DFT results

LDA gives CuS2 (P63/mmc) (remark: doubtful: it includes the strain energy of another functional's geometry) a ΔE (vs. Pa-3 phase) of 291.4 meV atom⁻¹.
r2SCAN predicts that fluorite-type iridium(IV) oxide (remark: doubtful) has a ΔE (vs. Pa-3 phase) of 350.0 meV atom⁻¹.
PBEsol predicts that δ-HAlO2 (Pmn2_1, orthorhombic) has a ΔE (vs. Pa-3 phase) of -136.5 meV atom⁻¹.
PBE predicts that rutile hafnium(IV) oxide (P4_2/mnm, tetragonal) (initial structure: rutile) has a ΔE (vs. Pa-3 phase) of -104.6 meV atom⁻¹.
r2SCAN gives trigonal platinum dibismuthide (P31m, trigonal) (remark: doubtful: it includes the strain energy of another functional's geometry) a ΔE (vs. Pa-3 phase) of 55.57 meV atom⁻¹.
PET-OMat-S+D3(BJ) (machine-learned potential) predicts that magnesium difluoride (MgF2) (Imma, orthorhombic) has a ΔE (vs. Pa-3 phase) of 120.6 meV atom⁻¹.
PBE gives copper monobromide (CuBr) (P6_3/mmc, hexagonal) (remark: doubtful: it includes the strain energy of another functional's geometry) a ΔE (vs. Pa-3 phase) of 2.96 meV atom⁻¹.
LAK gives fluorite-type ruthenia (remark: doubtful: it includes the strain energy of another functional's geometry) a ΔE (vs. Pa-3 phase) of 45.05 meV atom⁻¹.